| crystal | space group | case | functional | result |
|---|---|---|---|---|
| wurtzite CdSe | No. 186 | substitutional yttrium on the cadmium site, in the growth that favours it most | r2SCAN+rVV10 with HSE06 band edges | formation energy (charge +1, Fermi level at VBM) -0.51 eV; formation energy (charge 0, Fermi level at VBM) 1.05 eV |
| Ba2NiRhO6 | Fm-3m | (110) surface, ending in 2 O over Ba2NiRhO2, from the bulk band edges | r2SCAN+U | E<sub>vac</sub> − E<sub>CBM</sub> 5.53 eV |